DFT results

MgHg$_{2}$ in I4/mmm, (110)-oriented surface by r2SCAN => surface energy σ 0.34 J m⁻²
ScTaN$_{2}$ in P6$_{3}$/mmc, (10-11)-oriented surface by PBE => surface energy σ 2.49 J m⁻²
Pt9Au3Cd4 in Pm, (001) surface by PBE => surface energy σ 0.99 J m⁻²
LaY$_{3}$ in Pm-3m, (110)-oriented surface by PBE => surface energy σ 0.97 J m⁻²
Tl$_{2}$BaF$_{4}$ in I4/mmm, (001)-oriented surface by r²SCAN+rVV10 => surface energy σ 0.17 J m⁻²
BiOBr$_{2}$ in I4/mmm, (001)-oriented surface by r²SCAN+rVV10 => surface energy σ 0.10 J m⁻²
ZrSiTe (zirconium silicon telluride) in I4/mmm, (001)-oriented surface by r²SCAN+rVV10 => surface energy σ 0.21 J m⁻²
GeI$_{2}$ (germanium diiodide) in Pmmn, (013)-oriented surface by r²SCAN+D4 (remark: perhaps lowered by a distortion) => surface energy σ 0.10 J m⁻²
Pt$_{3}$Al in Pm-3m, (221)-oriented surface by PBE => surface energy σ 1.78 J m⁻²
ThGe$_{2}$ (thorium digermanide) in P6/mmm, (10-11)-oriented surface by r²SCAN+rVV10 => surface energy σ 0.91 J m⁻²
half-Heusler NaZnAs, (110)-oriented surface by r²SCAN+rVV10 => surface energy σ 0.37 J m⁻²
alpha-LiMgP, (331)-oriented surface by r²SCAN+rVV10 => surface energy σ 0.92 J m⁻²
W5B2 in Cmmm, (111) surface by r2SCAN => surface energy σ 3.03 J m⁻²
Cs5Ca2Sn2Cl13 in I4mm, (101) surface by r²SCAN+rVV10 => surface energy σ 0.23 J m⁻²
ZrBi in Cmcm, (010) surface by r2SCAN => surface energy σ 0.68 J m⁻²
PtIrCl$_{7}$F in C2, (11-1)-oriented surface by r²SCAN+rVV10 (remark: may be polar) => surface energy σ 0.30 J m⁻²
KThPt$_{2}$ in Pmmn, (001)-oriented surface by r2SCAN => surface energy σ 0.13 J m⁻²
BeAl$_{2}$O$_{4}$ (beryllium aluminate) in Fd-3m, (100)-oriented surface by r2SCAN => surface energy σ 2.19 J m⁻²
CaAuPb in F-43m, (110)-oriented surface by r2SCAN => surface energy σ 0.73 J m⁻²
BaPbTe$_{2}$ in R-3m, (10-17)-oriented surface by r²SCAN+rVV10 => surface energy σ 0.40 J m⁻²
SrBe$_{2}$N$_{2}$ in I4/mcm, (001)-oriented surface, another cut by r²SCAN+rVV10 (remark: may be polar) => surface energy σ 2.03 J m⁻²
Au$_{3}$InBi in Cc, (100)-oriented surface by r²SCAN+rVV10 => surface energy σ 0.55 J m⁻²
La$_{3}$InB in Pm-3m, (210)-oriented surface by r²SCAN+rVV10 => surface energy σ 0.99 J m⁻²
NaBiCl$_{6}$ in R-3, (10-11)-oriented surface by vdW-DF3-opt2 (remark: may be polar) => surface energy σ 0.18 J m⁻²